Simulation summary

r²SCAN+rVV10 gives NbCl5 adsorbed on the clean Ru(0001) surface (coverage 0.99 per nm², intact) a length of the shortest adsorbate-to-surface Nb-Ru bond of 2.47 Å, a length of the shortest adsorbate-to-surface Cl-Ru bond of 2.42 Å and a largest Δd(Nb-Cl) on adsorption of 0.370 Å.